Simulation summary

Calculations on Au substituting for Te (site 2 of 5) in Ga7Te10 (R32) (1 in 20) with BEEF-vdW (remark: doubtful: it includes the strain energy of another functional's geometry) yield a substitution energy of 0.99 eV.
Calculations on Si on the C site (next to 4 Hf and 2 Nb) in orthorhombic C<sub>4</sub>Hf<sub>3</sub>Nb (Cmmm) (1/16 substitution) with HSE06 yield a substitution energy of 3.17 eV.
Calculations on Au substituting for Cu (site 1 of 3) in Ca3Cu4 (R-3) (1 in 16) with r²SCAN yield a substitution energy of -1.56 eV.
Calculations on Ga on the B site in cubic yttrium hexaboride (Pm-3m) (1/24 substitution) with PBEsol yield a substitution energy of 3.29 eV.
Calculations on Bi substituting for Te in Cs2TeO3 (P3) (1 in 6) with PBEsol yield a substitution energy of 2.12 eV.
With LDA, we obtain for Co on the S site in rhombohedral gallium monosulfide (R-3m) (1/14 substitution) (remark: doubtful: it includes the strain energy of another functional's geometry) a substitution energy of 4.29 eV.
With BLYP+D3, we obtain for As on the P site (site 5 of 5) in monoclinic Ba<sub>2</sub>BrP<sub>7</sub> (P2<sub>1</sub>/m) (1/28 substitution) (remark: doubtful: it includes the strain energy of another functional's geometry) a substitution energy of 0.28 eV.
With N12, we obtain for Te on the Cu site (site 2 of 2) in tetragonal Cu<sub>3</sub>SbSe<sub>4</sub> (I-42m) (1/12 substitution) (remark: doubtful: it includes the strain energy of another functional's geometry) a substitution energy of 1.64 eV.
Calculations on Hg on the Ga site in tetragonal GaInS<sub>2</sub> (I4/mcm) (1/8 substitution) with r²SCAN yield a substitution energy of 2.36 eV.
Calculations on S on the As site (site 2 of 3) in monoclinic As<sub>3</sub>Ga<sub>7</sub>P<sub>4</sub> (Cm) (1/9 substitution) with PBEsol (remark: doubtful) yield a substitution energy of 0.19 eV.
Calculations on Hg on the Zn site in tetragonal MgPd<sub>9</sub>Zn<sub>2</sub> (P4/mmm) (1/8 substitution) with r²SCAN yield a substitution energy of 0.78 eV.
With mBEEF, we obtain for Al on the Mg site in tetragonal Au<sub>6</sub>MgNi (P4/mmm) (1/4 substitution) (remark: doubtful: the cell isn't fully relaxed) a substitution energy of 0.62 eV.